First-principles data

| Formula | Space group | Case | Functional | Remark | Result |
|---|---|---|---|---|---|
| zinc blende ZnS | - | P-for-S substitution, charge -1, atom: S with 4 Zn at 2.31 to 2.38 Å, 3.8 Å from the defect | r2SCAN meta-GGA | - | ground-state q_Bader(S) -0.94 e; Δq_Bader(S) relative to the pristine bulk 0.00 e |
| SnS2 | P-3m1 | 1T polytype | r²SCAN+rVV10 | - | net Bader charge of S on the site with 3 Sn nearest neighbors -0.84 e; net Bader charge of Sn on the site with 6 S nearest neighbors 1.67 e |
| clean hexagonal La₂O₃(0001) | - | S atom (in C2H5S; bonded to C, and to 3 La of the surface) of reacted EtSH (split into C2H5S (on La) and H (on O)), coverage 0.83 per nm² | r²SCAN on r²SCAN+rVV10 geometries | other products may be lower; a little less sure, as it converged slowly | q_Bader(S) with the core hole (hole charge included) -0.39 e; Bader electron gain ΔN of the adsorbate in response to core ionization (overestimates the transferred charge) 0.26 |
| orthorhombic dinickel silicide | Pnma | Sᵢ diffusion, at the highest saddle for diffusion within the (001) plane, S next to 4 Ni and 2 Si, host Si displaced off the lattice sites | r2SCAN meta-GGA | - | Bader charge on S -0.99 e; QTAIM atomic basin volume of S 13.5 Å³ |
| molybdenite (molybdenum disulfide) | P6₃/mmc | Nb-P pair (Nb(Mo)–P(S)), 2H polytype, at the measured lattice, charge 0, atom: S with 2 Mo at 2.40 Å and 1 Nb at 2.45 Å, 2.5 Å from the defect | r2SCAN meta-GGA | - | ground-state q_Bader(S) -0.70 e; Δq_Bader(S) relative to the pristine bulk -0.08 e |
| clean Si(111)-(2×2) adatom–rest-atom surface | - | S atom (in C2H5S; bonded to C, and to Si of the surface) of reacted EtSH (split into C2H5S (on Si) and H (on Si)), coverage 0.65 per nm² | r²SCAN on r²SCAN+rVV10 geometries | the real surface's full reconstruction is left out; other products may be lower | ground-state partial charge on S from Bader analysis -0.72 e; q_Bader(S) with the core hole (hole charge included) -0.42 e; Bader electron gain ΔN of the adsorbate in response to core ionization (overestimates the transferred charge) 0.34 |
| gallium nitride | - | Li-S pair (Li(Ga)–S(N)), charge -1, atom: S with 1 Li at 2.22 Å and 3 Ga at 2.22 to 2.23 Å, part of the defect | r2SCAN meta-GGA | - | ground-state q_Bader(S) -1.03 e |
| 2H-tungsten disulfide | - | Mo-H pair (Mo(W)–Hᵢ), 2H polytype, at the measured lattice, charge -1, atom: S with 1 H at 1.45 Å, 2 W at 2.42 to 2.43 Å and 1 Mo at 2.73 Å, 1.4 Å from the defect | r2SCAN meta-GGA | - | ground-state q_Bader(S) -0.48 e; Δq_Bader(S) relative to the pristine bulk 0.20 e |